First-principles data

InGaSe<sub>2</sub> (space group P6<sub>3</sub>mc, No. 186), atomically thin sheet, 3-layer stack | optB88-vdW (remark: doubtful) | conduction band minimum below the vacuum level: 4.63 eV
palladium ditelluride (space group C2/m, No. 12) | PBEsol | a-axis length: 6.996 Å | b: 4.042 Å | lattice parameter c: 5.066 Å | density: 8.383 g/cm3 | mean distance to the closest neighbouring atom: 2.696 Å | mean separation ⟨d⟩ between palladium and its 6 closest neighbors: 2.697 Å; vs measured: PdTe2 (Cd(OH)2 (C6) type, P-3m1): density = 8.3 g/cm³ (single crystal, X-ray density)
Hf<sub>3</sub>ScN<sub>4</sub> (space group Pm-3m, No. 221) | WC | theoretical electronic band gap: 0.00 eV
Be<sub>3</sub>Zn<sub>3</sub>Se<sub>3</sub>Te<sub>2</sub>S (space group P31m, No. 157) | PBEsol | bulk modulus: 65 GPa
Al<sub>2</sub>SbP (space group R3m, No. 160), (11-20) slab, 8.2 Å thick film | r²SCAN | VBM depth below vacuum: 5.38 eV
hafnium titanate (space group P2/c, No. 13) | PBEsol | mean separation ⟨d⟩ between hafnium and its 6 closest neighbors: 2.069 Å
WMo (space group Cmmm, No. 65), (100) slab, 4.7 Å thick film | PBEsol | surface energy per unit area: 4.17 J/m²
ScGa2AlO6 (space group R3) | LDA | theoretical largest E<sub>g</sub> near the Fermi energy: 3.597 eV | theoretical electronic gap between occupied and empty levels: 3.597 eV
AuGa, slab cut parallel to the (001) plane, about 13 Å thick, with aluminum in place of the outermost gallium | PBEsol | DOS within ~0.2 eV of E<sub>F</sub>: 0.343 states/eV per atom
TaSiAs (space group P4/nmm, No. 129), (100) slab, 7.0 Å thick film | r²SCAN | DOS within ~0.2 eV of E<sub>F</sub>: 0.584 states/eV per atom
zinc germanium nitride (space group R-3m, No. 166) | PBE | a-axis length: 2.991 Å | lattice parameter c: 15.28 Å
Ta<sub>3</sub>Ge<sub>2</sub>Si<sub>4</sub> (space group C222, No. 21), (001) slab, 13.3 Å thick film | PET-OMat-S (machine-learned potential) | surface energy per unit area: 2.07 J/m²